SevenNet-0 (machine-learned potential) gives the tungsten molybdenum oxide WMoO$_{6}$ [P4cc, No. 103] (uniaxially strained by +0.75% along [001]) a V/N of 14.4 A^3/atom. r2SCAN+D4 gives the indium gallium telluride InGa$_{3}$Te$_{4}$ [P3m1, No. 156] a V/N of 31.9 A^3/atom.